Computed values

HfNbCrN3 in P3m1, neutral Hf vacancy, 24-atom cell; PBE (remark: doubtful: the cells may differ in a second way, such as a distortion that only some of them made, so their differences needn't come from the stated change); density of states within about 0.4 eV of the Fermi level 0.302 states/eV per atom; spin polarisation near the Fermi level 0.41 %; net spin moment of the cell 9.989 μB; largest spin moment on one atom 2.135 μB
C4CrMoW2 in Pmm2, orthorhombic, rhenium replacing tungsten (site 1 of 2), Re doping level: 25%; LDA; density of states within about 0.4 eV of the Fermi level 0.217 states/eV per atom
RhTe in P63/mmc, neutral Rh-on-Te antisite, 32-atom cell; PBE; density of states within about 0.4 eV of the Fermi level 0.698 states/eV per atom
AlB2-type NbB2 in P6/mmm, neutral Nb vacancy, 24-atom cell; PBEsol; density of states within about 0.4 eV of the Fermi level 0.243 states/eV per atom
CHf5N5Ta in P3m1, trigonal, phosphorus replacing carbon, 1 of 4 replaced; AM05 (remark: doubtful: the cells may differ in a second way, such as a distortion that only some of them made, so their differences needn't come from the stated change); density of states within about 0.4 eV of the Fermi level 0.280 states/eV per atom
AsGePZn in R3m, rhombohedral, neutral zinc self-interstitial, 28-atom supercell; LDA; density of states within about 0.4 eV of the Fermi level 0.234 states/eV per atom
HfRe3VZr in P6_3mc, hexagonal; LDA; density of states within about 0.4 eV of the Fermi level 0.817 states/eV per atom
MoN in P63/mmc, neutral N interstitial, 32-atom cell; rVV10; density of states within about 0.4 eV of the Fermi level 0.367 states/eV per atom
Co3NiSi8 in Cmmm, Ge substituting for Si (next to 2 Co and 2 Ni), 3.12% Ge; PBEsol; density of states within about 0.4 eV of the Fermi level 0.262 states/eV per atom
AlLi2Pd in F-43m, cubic, neutral lithium vacancy (next to 4 Al and 4 Li), 64-atom supercell; PBE; density of states within about 0.4 eV of the Fermi level 0.384 states/eV per atom
Pt3Pd3GeSi2 in P31m; r2SCAN; density of states within about 0.4 eV of the Fermi level 0.200 states/eV per atom
S2Te2VW in P-6m2, hexagonal, antimony replacing tellurium, Sb doping level: 25%; LDA (VWN); density of states within about 0.4 eV of the Fermi level 0.435 states/eV per atom; spin polarisation near the Fermi level -7.59 %; net spin moment of the cell 0.848 μB; largest spin moment on one atom 0.594 μB
Ga2Y in P6/mmm, hexagonal; MS2; density of states within about 0.4 eV of the Fermi level 0.426 states/eV per atom
MoS4Zr in P-6m2, hexagonal, phosphorus replacing sulfur (next to 3 Mo), 1 of 16 replaced; LAK; density of states within about 0.4 eV of the Fermi level 0.233 states/eV per atom
Ta3MoS8 in Cm; PBE; density of states within about 0.4 eV of the Fermi level 0.500 states/eV per atom
CuAl3 in C2/m, B substituting for Al (next to 9 Al and 3 Cu), 1 in 27; PBE; density of states within about 0.4 eV of the Fermi level 0.354 states/eV per atom
FeSb2 in Pnnm, orthorhombic, tin replacing antimony, Sn doping level: 6.25%; r2SCAN+rVV10; density of states within about 0.4 eV of the Fermi level 0.492 states/eV per atom
B4Ta2TiV in P2/m, monoclinic; PBEsol; density of states within about 0.4 eV of the Fermi level 0.266 states/eV per atom
CN3Zr4 in R-3m, rhombohedral, oxygen replacing nitrogen (site 2 of 2), O doping level: 16.7%; AM05; density of states within about 0.4 eV of the Fermi level 0.320 states/eV per atom
C15 ScAl2 in Fd-3m; r2SCAN+SOC (remark: doubtful); density of states within about 0.4 eV of the Fermi level 0.500 states/eV per atom
N6NbTa5 in P-62m, hexagonal; PBE; density of states within about 0.4 eV of the Fermi level 0.120 states/eV per atom
HfPtSi2 in Pmn21, neutral Hf vacancy, 32-atom cell; PBEsol; density of states within about 0.4 eV of the Fermi level 0.348 states/eV per atom
delta-CW, fluorine replacing carbon, 1 of 18 replaced; r2SCAN+rVV10; density of states within about 0.4 eV of the Fermi level 0.187 states/eV per atom
CuGaO2, fluorine replacing oxygen (site 3 of 4) in a sheet, F doping level: 6.25%; PBEsol; density of states within about 0.4 eV of the Fermi level 0.240 states/eV per atom
Se3TeTi2 in P3m1, trigonal; PBE+D3(BJ); density of states within about 0.4 eV of the Fermi level 0.601 states/eV per atom
Ga3S4Sb in I4/mmm, tetragonal; AM05; density of states within about 0.4 eV of the Fermi level 0.371 states/eV per atom
Ni8GeSi3 in Pm, Co substituting for Ni (site 5 of 8), 1 in 16; PBEsol; density of states within about 0.4 eV of the Fermi level 0.433 states/eV per atom
B2Ta in Cmmm, orthorhombic; PBE; density of states within about 0.4 eV of the Fermi level 0.318 states/eV per atom
A15 V3Si in Pm-3n; PBEsol (remark: doubtful); density of states within about 0.4 eV of the Fermi level 1.143 states/eV per atom
CGeSi4 in P3m1, trigonal, neutral carbon vacancy, 24-atom supercell; PBEsol (remark: doubtful); density of states within about 0.4 eV of the Fermi level 0.196 states/eV per atom
Al2C2NbTi3 in P3m1, trigonal; PBEsol; density of states within about 0.4 eV of the Fermi level 0.370 states/eV per atom
BiVSe4 in P-6m2; LDA; density of states within about 0.4 eV of the Fermi level 0.629 states/eV per atom; spin polarisation near the Fermi level -10.34 %; largest spin moment on one atom 1.143 μB